r2SCAN+rVV10 predicts that a surface Ir atom (bonded to 9 Ir, and to Cl of the adsorbate; 1.2 Å below the adsorbate-free surface's top heavy atom; one of 2 alike) beside reacted SiHCl3 (split into Cl2Si (on Ir and O), H (on O) and Cl (on Ir)) on Ir(111) with one fcc-bound O atom per four top-layer Ir atoms (2×2 periodicity) (coverage 0.98 per nm²) (remark: other products may be lower) has a shortest bond length Ir-Ir of 2.70 Å, a longest bond length Ir-Ir of 2.76 Å and a bond length Ir-Cl (to the adsorbate) of 2.36 Å.